HSE06 on r2SCAN geometries predicts that an O atom (bonded to 4 In at 2.15 to 2.21 Å) in a-In–Ga–Zn–O with cation ratio In:Ga:Zn = 10:1:1 (quenched sample no. 4, free of defects) (remark: such values missed their lab check; a learned potential made the glass; the sign means little, as η is near 1) has a NQCC C_Q for ¹⁷O of -1.16 MHz. LAK on r2SCAN geometries predicts that an O atom (bonded to 3 In; 2.83 Å from the defect) at an O vacancy (charge +2; the missing O was bonded to 3 In and 1 Ga; nearest metals In at 2.2 Å, In at 2.3 Å, Ga at 2.3 Å, In at 2.7 Å and In at 3.4 Å) in InGaZnO4 quenched into the amorphous state at 270 K ps⁻¹ (remark: such values missed their lab check; a learned potential made the glass; the structure isn't a minimum in HSE06) has a NQCC C_Q for ¹⁷O of 3.36 MHz. r²SCAN gives an O atom (bonded to 2 In and 1 Zn; 3.86 Å from the defect) at interstitial H (charge -1; as H on metal; nearest metals In at 1.8 Å, Zn at 1.9 Å, In at 2.5 Å, In at 2.8 Å and Zn at 2.8 Å) in amorphous In-Zn-O with In:Zn = 1:1 (remark: such values missed their lab check; a learned potential made the glass; usually not the lowest form at this charge) a NQCC C_Q for ¹⁷O of 3.69 MHz and a quadrupole asymmetry parameter η of 0.54. r²SCAN predicts that an O atom (bonded to 1 In and 2 Ga at 1.86 to 2.09 Å) in amorphous In-Ga-O with In:Ga = 1:2 (quenched sample no. 2, free of defects) (remark: such values missed their lab check; a learned potential made the glass) has a NQCC C_Q for ¹⁷O of 5.86 MHz and a quadrupole asymmetry parameter η of 0.33. HSE06 on r2SCAN geometries gives an O atom (bonded to 2 Ga and 1 Zn at 1.86 to 1.97 Å) in amorphous In-Ga-Zn oxide (In:Ga:Zn = 2:2:1) (defect-free, quenched sample 6) (remark: such values missed their lab check; a learned potential made the glass) a NQCC C_Q for ¹⁷O of 5.40 MHz. LAK on r2SCAN geometries predicts that an O atom (bonded to 1 In and 3 Zn; 3.15 Å from the defect) at an O vacancy holding one H (charge +1; as H on metal; the missing O was bonded to 4 Zn; nearest metals Zn at 1.8 Å, Zn at 1.8 Å, Zn at 2.4 Å, Zn at 2.9 Å and Zn at 3.1 Å) in amorphous In-Zn-O with In:Zn = 1:5 (remark: such values missed their lab check; a learned potential made the glass) has a NQCC C_Q for ¹⁷O of -2.00 MHz. HSE06 on r2SCAN geometries gives an O atom (bonded to 1 In, 1 Ga and 1 Zn; 3.80 Å from the defect) at interstitial H (charge -1; as H on metal; nearest metals Ga at 1.7 Å, Ga at 1.7 Å, Ga at 2.8 Å, Ga at 3.1 Å and Zn at 3.3 Å) in amorphous In-Ga-Zn oxide (In:Ga:Zn = 2:1:1) (remark: such values missed their lab check; a learned potential made the glass; usually not the lowest form at this charge) a NQCC C_Q for ¹⁷O of 5.44 MHz. r²SCAN gives an O atom (bonded to 1 In and 2 Ga; to 2 In and 1 Ga without the defect; 3.92 Å from the defect) at an O vacancy holding one H (charge -1; as H on metal; the missing O was bonded to 3 Ga; nearest metals Ga at 2.1 Å, Ga at 2.2 Å, Ga at 2.3 Å, Ga at 3.1 Å and Ga at 3.7 Å) in amorphous In-Ga-O with In:Ga = 1:5 (remark: such values missed their lab check; a learned potential made the glass; metals trap two of the electrons, and in HSE06 such forms are almost never as stable as charge +1; includes a lasting rearrangement of the glass) a NQCC C_Q for ¹⁷O of 5.40 MHz and a quadrupole asymmetry parameter η of 0.08. LAK on r2SCAN geometries predicts that an O atom (bonded to 3 Zn; 2.87 Å from the defect) at an O vacancy (charge +2; the missing O was bonded to 4 Zn; nearest metals Zn at 2.4 Å, Zn at 2.5 Å, Zn at 2.6 Å, Zn at 2.6 Å and Zn at 3.3 Å) in amorphous In-Zn-O with In:Zn = 1:3 (remark: such values missed their lab check; a learned potential made the glass; includes a lasting rearrangement of the glass) has a NQCC C_Q for ¹⁷O of 4.00 MHz. HSE06 on r2SCAN geometries predicts that an O atom (bonded to 1 In and 2 Ga; 3.04 Å from the defect) at an O vacancy (charge 0; the missing O was bonded to 2 In, 1 Ga and 1 Zn; nearest metals In at 1.4 Å, Ga at 1.6 Å, In at 2.5 Å, Zn at 2.6 Å and Ga at 3.7 Å) in a-In–Ga–Zn–O with cation ratio In:Ga:Zn = 1:3:2 (remark: such values missed their lab check; a learned potential made the glass) has a NQCC C_Q for ¹⁷O of 3.98 MHz. r²SCAN gives an O atom (bonded to 1 In and 3 Zn at 1.92 to 2.31 Å) in amorphous In-Ga-Zn oxide (In:Ga:Zn = 1:1:2) (defect-free, quenched sample 3) (remark: such values missed their lab check; a learned potential made the glass) a NQCC C_Q for ¹⁷O of -1.18 MHz and a quadrupole asymmetry parameter η of 0.58. HSE06 on r2SCAN geometries predicts that an O atom (bonded to 3 In; to 4 In without the defect; 2.94 Å from the defect) at an O vacancy holding two H (charge +2; as one H on metal and a hydroxyl; the missing O was bonded to 3 In; nearest metals In at 2.1 Å, In at 2.5 Å, Zn at 2.8 Å, In at 2.9 Å and Zn at 3.4 Å) in a-In–Ga–Zn–O with cation ratio In:Ga:Zn = 4:2:3 (remark: such values missed their lab check; a learned potential made the glass; the sign means little, as η is near 1) has a NQCC C_Q for ¹⁷O of -2.64 MHz.